Simulation summary

r2SCAN+rVV10 run on (0001)-oriented β-Si3N4 with 6.0 NH2 and 6.0 NH surface species per nm², band of the bend of NH bonded to two Si (the 3rd highest in wavenumber of 3 such; one mode per cell) at the reacting site after the step N-H* + SiMe3Cl → N-SiMe2Cl* + CH4, 1.5 nm² cell (remark: such values missed their lab check in r2SCAN+rVV10; the product may have lower forms) finished: harmonic vibrational frequency = 904 cm-1, harmonic frequency ω of the deuterated analog (D for H) = 649 cm-1
LAK run on Si on Hf's site in a stack of amorphous HfO2 and amorphous SiO2 between TiN(001) electrodes with 1.7 more O per nm², 3.4 Å from the electrode's outer plane at interface 1 (with the amorphous HfO2), in the amorphous HfO2, at a site bonded to 1 N + 6 O, 8.6×10¹³ per cm² (remark: one site in one model) finished: number of electrons transferred from the defect to the electrode (Bader) = -0.02, Q_Bader(Si) = 3.33 e
rev-vdW-DF2 run on inward diffusion of N at the Rh(111) surface, the most weakly bound atom of an adsorbed layer of 10.6 N atoms/nm² (6 per cell), with the others left on the surface, from its most stable site on the surface to that up to 2.15 Å deep (remark: not checked against measurements; metastable, as a structure with two adatoms bonded lies lower; the saddle leads to a state with a displaced host atom) finished: E_a (overall, without ZPE) = 1.07 eV, ZPE correction to E_a = -0.01 eV, frequency factor at 300 °C = 6.9e+12 s⁻¹
harmonic transition-state theory on optB88-vdW//rev-vdW-DF2 run on reaction CO* → C* + O* on Si-terminated C54-TiSi2(111) precovered with 13.2 Si per nm², 1.36 nm² cell (remark: the same calculation in rev-vdW-DF2 missed its lab check on clean surfaces' barriers; the surface itself rearranges; the search may have missed a lower arrangement of the layer) finished: log10 k_fwd (s⁻¹) at 200 °C = 9.4, log10 k_fwd (s⁻¹) at 300 °C = 10.1, log10 k_fwd (s⁻¹) at 400 °C = 10.6, base-10 logarithm of the per-site reverse rate constant in s⁻¹ at 300 °C and unit coverages = -2.6, log10 of the reactive sticking probability at 300 °C = -0.1
transition-state theory on rev-vdW-DF2//r2SCAN+rVV10 run on amorphous HfO2 with 6.7 F per nm², ligand transfer F* + HCOOH → HCOO* + HF, which hands HCOO to a top Hf atom (originally bonded to 5 F and 1 O), 1.19 nm² cell (remark: r2SCAN+rVV10 missed its lab check on barriers; a lower path may exist; one patch of a glass that a learned potential made; the barrier may be largely the molecule's release from another site; the products lie above the transition state; the surface is metastable, as it has a lower form) finished: log10 of the pseudo-first-order rate constant in s⁻¹ per free site, from the gas at 1 Torr and 250 °C = 2.5, log10 of the pseudo-first-order rate constant in s⁻¹ per free site, from the gas at 1 Torr and 350 °C = 2.2, log10 k (k in s⁻¹) at 150 °C, starting from the adsorbed state = 0.7, log10 k (k in s⁻¹) at 250 °C, starting from the adsorbed state = 3.0, log10 k (k in s⁻¹) at 350 °C, starting from the adsorbed state = 4.5
r2SCAN run on NaCl-type Al0.83Sc0.17N with In substituting 12.5% of the cations, stress-free, one quasi-random Al34Sc8In6N48 cell (remark: the same calculation in r2SCAN+rVV10 missed its lab check) finished: E − E_wz = 342.8 meV per formula unit
r2SCAN+rVV10 run on α-cristobalite SiO2(101) with an F coverage of 4.9 nm⁻², ligand transfer F* + Zn(CH3)2 → CH3* + ZnF(CH3), which hands CH3 to a top Si atom (originally bonded to 3 O and 1 F), 1.63 nm² cell finished: r(C-Si) at the TS, bond formed = 2.05 Å, r(Zn-F) at the TS, bond formed = 2.24 Å, interatomic Zn-C distance in the activated complex (bond cleaved by the reaction) = 2.19 Å, interatomic F-Si distance in the activated complex (bond cleaved by the reaction) = 1.69 Å, lower bound on the imaginary frequency of the first-order saddle point = 63 cm-1
scalar-relativistic Hartree-Fock run on isolated neutral F–Mn atom pair, lowest electronic state found, head-on collision, by centre-of-mass energy (remark: not checked against measurements) finished: distance of closest approach r_0 at E = 1 eV = 1.420 Å, distance of closest approach r_0 at E = 3 eV = 1.364 Å, distance of closest approach r_0 at E = 10 eV = 1.226 Å, distance of closest approach r_0 at E = 30 eV = 1.034 Å, distance of closest approach r_0 at E = 100 eV = 0.765 Å, distance of closest approach r_0 at E = 300 eV = 0.566 Å
r2SCAN run on hydrogen interstitial near the heterointerface of an amorphous Al2O3 film on amorphous InGaZn4O7, 2.1 Å into the amorphous InGaZn4O7 from interface 2, bonded to 1 O at charge +1, bonded to 1 O at charge -1 (remark: one site in one model; shallow levels aren't counted) finished: q for E_VBM ≤ E_F ≤ E_CBM in a-InGaZn4O7 = 1 e
r2SCAN run on Ti (P6_3/mmc), in shear on (0001) along [1-100], other stresses relaxed (remark: in r2SCAN the structure is unstable, or nearly so, even before it's strained) finished: Ti–Ti distance for the most elongated Ti–Ti neighbor pair under 17.5% shear strain = 3.138 Å, Ti–Ti distance for the most elongated Ti–Ti neighbor pair under 19.2% shear strain = 3.186 Å, Ti–Ti distance for the most elongated Ti–Ti neighbor pair under 20.1% shear strain = 3.223 Å, Ti–Ti distance for the most elongated Ti–Ti neighbor pair under 21% shear strain = 3.657 Å
rev-vdW-DF2//r2SCAN+rVV10 run on clean W(110), reaction Mo(C6H6)2 → C12H11Mo* + H* (by C-H scission), 1.13 nm² cell (remark: r2SCAN+rVV10 missed its lab check on barriers; a structure isn't fully relaxed; crowded by its periodic images) finished: ΔE‡ relative to the separated reactants = -3.19 eV
rev-vdW-DF2 run on substitutional point defect Mg_B in an unsupported h-BN monolayer (remark: depends on the cell's size; a lower bound, as the guest's own compounds aren't counted; not checked against measurements) finished: E_f(q = 0), B-rich, μ_Mg = μ(hcp Mg) = 5.45 eV, E_f(q = 0), N-rich, μ_Mg = μ(hcp Mg) = 2.90 eV
r2SCAN with semicore states run on amorphous InGaZnO4 (cooled at 270 K/ps), O atom (bonded to 2 In and 1 Ga at 1.82 to 2.32 Å), defect-free, quenched sample 6 (remark: such values missed their lab check; a learned potential made the glass; the sign means little, as η is near 1) finished: ¹⁷O NMR quadrupolar coupling parameter C_Q = -4.86 MHz
optB88-vdW//r2SCAN+rVV10 run on clean Co(0001), HfCl4 adsorbed on a full inhibitor layer of acetylacetone (enol) (bound by Hacac → C5H7O2* + ½ H2; 2.7 per nm²), less one molecule per cell,, 1.47 nm² cell (remark: not checked against measurements) finished: molecular adsorption energy (negative if bound) = -2.03 eV
r2SCAN+rVV10 on rev-vdW-DF2 geometries run on clean anatase TiO2(101) surface, ordered monolayer of the amine C10H6F17N (R-NH2 → RNH2*, R = 1H,1H,2H,2H-perfluorodecyl), 3.45 molecules per nm², 2 per cell (remark: not checked against measurements) finished: ΔE_rxn per molecule (vs uncoated surface + gas, negative if favourable) = -2.09 eV
optB88-vdW//rev-vdW-DF2 run on Mo(NH)Br*-to-Mo(HBr)N* conversion on Mo/N-terminated beta-Mo2N(001) (remark: this method puts whole depositions too far uphill) finished: ΔE of reaction with adsorbates at infinite separation = 2.39 eV
HSE06 on r2SCAN geometries run on In-Ga-Zn oxide (amorphous, 1:1:2 metal atomic ratio), O atom (bonded to 1 Ga and 3 Zn; 3.81 Å from the defect) at an O vacancy holding one H (charge +1; as H on metal; the missing O was bonded to 1 In and 2 Zn; nearest metals Zn at 1.8 Å, In at 2.0 Å, Zn at 2.8 Å, Zn at 2.9 Å and Zn at 3.0 Å) (remark: such values missed their lab check; a learned potential made the glass) finished: ¹⁷O NMR quadrupolar coupling parameter C_Q = 1.20 MHz
r2SCAN run on In-Ga-Zn oxide (amorphous, 2:2:1 metal atomic ratio), Zn atom (with a share of the trapped electrons; neighbours O at 1.95, 2.05 and 2.42 Å; nearest metal In at 2.73 Å; 3.73 Å from the defect) at interstitial H (charge -1; as a hydroxyl; nearest metals Ga at 2.3 Å, Ga at 2.8 Å, In at 2.9 Å, Zn at 2.9 Å and In at 3.3 Å) (remark: not checked against measurements; a learned potential made the glass; metals trap two of the electrons, and in HSE06 such forms are almost never as stable as charge +1; includes a lasting rearrangement of the glass; without the cell's charged background, about 0.2 eV higher per unit of positive charge; with the core hole its sign may differ) finished: Zn 1s binding energy shift without final-state effects, relative to the Zn average in the defect-free film = 0.49 eV, Zn 1s binding energy shift in the initial-state approximation, relative to the same atom without the defect = 0.87 eV
transition-state theory on r2SCAN+rVV10 run on buckled-dimer p(2×2) phase of the clean (100) face of silicon, B2H6 adsorbed, 1.18 nm² cell finished: activation energy of non-dissociative desorption at 250 °C (Arrhenius) = 0.35 eV, lg(A/s⁻¹) for desorption of the undissociated molecule, T = 250 °C = 15.4, decadic logarithm of the molecular desorption rate constant in s⁻¹ at 150 °C = 11.3, decadic logarithm of the molecular desorption rate constant in s⁻¹ at 250 °C = 12.1, decadic logarithm of the molecular desorption rate constant in s⁻¹ at 350 °C = 12.6, decadic logarithm of the molecular desorption rate constant in s⁻¹ at 450 °C = 13.0
r2SCAN+rVV10 run on NbCl5 adsorbed on a free monolayer of MoS2, coverage 0.72 per nm², intact finished: d_min(Nb_ads···S_surf), nonbonded = 3.82 Å, largest adsorption-induced change in Nb-Cl bond length = 0.044 Å
r2SCAN+rVV10 run on a stack of MoSe2, MoSe2 and WSe2 (bottom to top) in AbA CaC AcA stacking, sites lettered from the bottom, anions in capitals, strained to a common lattice (remark: not checked against measurements) finished: CBM weight on layer 2 from the bottom = 61 %, CBM weight on layer 3 from the bottom = 11 %
PBEsol ΔSCF on r2SCAN+rVV10 geometries run on 0.25 ML O(fcc)/Ir(111)-(2×2), O atom (in CHO; bonded to C, and to Ir of the surface) of reacted HCHO (split into CHO (on Ir and O) and H (on Ir)), coverage 0.98 per nm² (remark: not checked against measurements; other products may be lower) finished: O 1s binding energy shift relative to O bonded to C in gas-phase HCHO (work function of the adsorbate-free surface added) = -2.29 eV
PBEsol ΔSCF on r2SCAN+rVV10 geometries run on pristine (010) facet of β-phase Ga2O3, surface O atom (bonded to 2 Ga, and to Si of the adsorbate; 0.2 Å above the adsorbate-free surface's top heavy atom) beside the adsorbed product of the step SiMe3(NMe2) → SiMe3* + NMe2*, coverage 0.73 per nm² (remark: its lab check passed, but had no case like this; the surface is metastable, as it has a lower form; the product may have lower forms) finished: O 1s XPS binding energy referred to the vacuum level of the surface before adsorption and calibrated to a single measured peak = 537.39 eV, O 1s CLS relative to the substrate component = 0.97 eV
r2SCAN ΔSCF on r2SCAN+rVV10 geometries run on clean TiN(100), Si atom (in H9NSi3; bonded to 2 H and N, and to N of the surface) of reacted trisilylamine (rearranged), coverage 0.86 per nm² (remark: its lab check passed, but had no case like this; other products may be lower) finished: Si 2p3/2 core-level binding energy relative to E_F (calibrated against one experimental peak) = 101.90 eV
r2SCAN run on Al (Fm-3m), Ti_Al + N_i defect complex, 108-site supercell, 4.34 Å apart, sharing 1 host neighbour, N beside 4 Al (remark: not checked against measurements; the interaction reaches far, so further shells and periodic images may matter) finished: E_b (positive if bound) = 0.133 eV
r2SCAN+rVV10 run on single Co atom on Se-deficient freestanding monolayer 1H-WSe2, one Se atom removed from the top surface, at the transition state for passing through finished: deformation energy, E_def, of the 2D sheet = 2.97 eV
HSE06+rVV10 on r2SCAN+rVV10 geometries run on lone bismuth adatom on suspended monolayer graphene with a single C vacancy whose 3 bordering atoms are all nitrogen substitutionals (remark: the same calculation in r2SCAN+rVV10 missed its lab check) finished: binding energy at the most stable site, relative to the free atom (positive = bound) = 2.07 eV, E_TS (through-sheet penetration, free atom = 0) = 3.75 eV, energy of the lowest-energy site referenced to the adatom on the pristine sheet = -1.87 eV, saddle-point energy for permeation through the sheet, relative to an adatom on the pristine sheet = 3.94 eV
rev-vdW-DF2 on r2SCAN+rVV10 geometries run on a-SiCN:H with 39 at.% H (modeled as Si36N22C28H54), reaction Si-H + H2S → Si-SH + H2 of one molecule with one Si-H bond, at one 1.5 Å bond picked as typical, with the attacked Si bonded to 1 H, 1 N and 2 C, and the leaving H to 1 Si (remark: not checked against measurements; the glass is a bond-switching model) finished: reactant complex energy with respect to the isolated molecule and the empty glass = -0.46 eV
LAK run on LaPd2Ga2 (P4/nmm), r2SCAN structure (remark: a lower, magnetic state may exist) finished: ballistic conductance per unit area across the (001) plane = 0.276 ×10¹⁵ S/m², ballistic conductance per unit area across the (100) plane = 0.712 ×10¹⁵ S/m², ballistic conductance per unit area across the (110) plane = 0.679 ×10¹⁵ S/m², ballistic conductance per unit area across the (101) plane = 0.666 ×10¹⁵ S/m², ballistic conductance per unit area across the (111) plane = 0.654 ×10¹⁵ S/m²
PBE0-D3(BJ)//ωB97X-D3(BJ) run on HfF2 + Cl⁻ channel of DEA to gaseous HfF2Cl (remark: not checked against measurements; the spin-orbit correction may lower a closed shell slightly too much) finished: E_th (thermochemical, 0 K) = 1.72 eV
ωB97M-V//ωB97X-D3(BJ) run on gas-phase dissociative electron attachment e⁻ + dmae → (CH3)2NCH2CHO + H⁻, parent molecule: 2-dimethylaminoethoxyl radical (remark: not checked against measurements) finished: E_th (thermochemical, 0 K) = 0.01 eV
harmonic transition-state theory on RPBE//rev-vdW-DF2 run on reaction Ru(acac)2* → Ru(acac)* + acac* on Ru/Si-terminated CsCl-type RuSi(110), acac: acetylacetonate (remark: the surface itself rearranges; DFT didn't follow the whole path) finished: log10 k_fwd (s⁻¹) at 200 °C = 3.8, log10 k_fwd (s⁻¹) at 300 °C = 5.3, log10 k_fwd (s⁻¹) at 400 °C = 6.4, base-10 logarithm of the per-site reverse rate constant in s⁻¹ at 300 °C and unit coverages = 0.0